{"formula": "La2AuZnSiGe", "sg": "P3m1", "case": "2 + 2 superlattice", "xc": "PBEsol", "E_form [eV per atom]": -0.77}
{"formula": "Pt5Sn", "sg": "Cmmm", "xc": "PBEsol", "E_form [eV per atom]": -0.24}